DFT results

When ThSe2O6 (space group P21/c) is calculated with DFT-r2SCAN, the ΔH_f is -1.97 eV atom⁻¹.
When Ca4PrO(BO3)3 (space group Cm) is calculated with DFT-r2SCAN (remark: 4f levels left out), the computed volume deformation potential of the minimum direct band gap is -5.66 eV and the bulk modulus is 104 GPa.